Calculated properties

RbZnP [P6₃/mmc], (112̄0) surface plane, 4.1 Å thin film / r2SCAN+D4 / surface energy: 0.46 J m⁻²
In₃SeF₇ [P3m1], two-dimensional (2D) nanosheet, 1 layer thick / r2SCAN+D4 (remark: doubtful) / electron affinity (EA): 4.29 eV
Ba₃CaRu₂O₈Cl [Cm], intermediate pair / hybrid DFT (HSE06) (remark: doubtful: it includes the strain energy of another functional's geometry) / pairwise interaction energy ΔE_int (positive = repulsive): -5.698 eV
Al₃N₂As [P3m1], neutral aluminum interstitial (Alᵢ), 48 atoms per supercell / MS-B86bl / electronic density of states near the Fermi level (within about 0.4 eV): 0.124 states/eV per atom